First-principles data

Al6As4GaN3 (No. 12) was studied in PET-OMat-S (machine-learned potential), where its shear modulus (Hill average) equals 42.59 GPa, its Young's modulus (Hill average) equals 107.7 GPa, its Poisson's ratio (Hill average) equals 0.264, its longitudinal speed of sound in a polycrystal equals 5.577 km/s, its transverse speed of sound in a polycrystal equals 3.158 km/s and its elastic Debye temperature equals 415.6 K. Within PET-OMAD-S (machine-learned potential), ordered Cs0.5Rb0.5TlHgS2 (No. 3) is found to have a shear modulus (Hill average) of 4.80 GPa, a Young's modulus (Hill average) of 12.53 GPa, a highest zone-centre vibration of the computed cell of 355.8 cm⁻¹, a Poisson's ratio (Hill average) of 0.305, a longitudinal speed of sound in a polycrystal of 1.730 km/s and a transverse speed of sound in a polycrystal of 0.917 km/s. Within PET-OMat-S (machine-learned potential), CoHf2N (No. 63) (remark: doubtful: the cell is unstable against strain in DFT) is found to have a shear modulus (Hill average) of 73.70 GPa, a Young's modulus (Hill average) of 194.6 GPa, a Poisson's ratio (Hill average) of 0.320, a longitudinal speed of sound in a polycrystal of 4.677 km/s, a transverse speed of sound in a polycrystal of 2.406 km/s and an elastic Debye temperature of 332.7 K. CdPRb (No. 194) was studied in GGA-PBEsol, where its shear modulus (Hill average) equals 20.91 GPa, its Young's modulus (Hill average) equals 51.65 GPa, its elastic constant C11 equals 92.91 GPa, its elastic constant C12 equals 34.54 GPa and its elastic constant C13 equals 10.03 GPa.